Computed values

HSE06 run on triclinic CoP₄O₁₂ (space group P1̄, #2) finished: computed minimum direct band gap = 2.98 eV
r2SCAN+rVV10 run on perovskite BaZrS₃ finished: electron DOS effective mass = 0.52 m_0, Nc at 300 K = 9.5e+18 per cm³, energy offset of the second conduction band from the first = 0.02 eV, effective mass of holes = 1.7 m_0, density of states effective mass of holes = 3.4 m_0, effective DOS Nv (T = 300 K) = 1.6e+20 per cm³